Simulation summary

[HISS] regular O atom near the interface of SiO2 on 4H-SiC(1-100), 1.2 Å into the amorphous SiO2 from interface 2, total charge +1, reaction: H in a bond of the channel → H on the interface's O (remark: one path at one site in one model; the bonds that change differ from those named; not checked against measurements): forward barrier = 0.95 eV, reverse barrier = 2.15 eV, reaction energy (final less initial state) = -1.20 eV